{"compound": "In3PAs2", "space_group": "Imm2, no. 44", "method": "SevenNet-0 (machine-learned potential)", "formation energy per atom [eV atom⁻¹]": -0.22}
{"compound": "TaNbMoSi6", "space_group": "P2221, no. 17", "system": "P2221 order with 0% unlike pairs", "method": "PET-OMat-S (machine-learned potential)", "formation energy per atom [eV atom⁻¹]": -0.48}
{"compound": "ordered BaIn0.5Ga0.5O2F", "space_group": "I4/mmm, no. 139", "method": "DFT (PBE)", "remark": "doubtful: it includes the strain energy of another functional's geometry", "formation energy per atom [eV atom⁻¹]": -2.40}
{"compound": "GeSSe", "space_group": "P3m1, no. 156", "method": "r2SCAN meta-GGA", "remark": "doubtful: it includes the strain energy of another functional's geometry", "formation energy per atom [eV atom⁻¹]": -0.20}
{"compound": "TaSiC2", "space_group": "P3m1, no. 156", "method": "PET-OMat-S (machine-learned potential)", "formation energy per atom [eV atom⁻¹]": 0.02}
{"compound": "Ga2AlP2As", "space_group": "P3m1, no. 156", "method": "PET-OMat-S (machine-learned potential)", "formation energy per atom [eV atom⁻¹]": -0.44}
{"compound": "Ta3Nb4VC4", "space_group": "P3m1, no. 156", "method": "DFT (PBE)", "remark": "doubtful: it includes the strain energy of another functional's geometry", "formation energy per atom [eV atom⁻¹]": -0.56}
{"compound": "copper disulfide (CuS2)", "space_group": "Pnnm, no. 58", "method": "PBE+D3(BJ)", "formation energy per atom [eV atom⁻¹]": -0.24}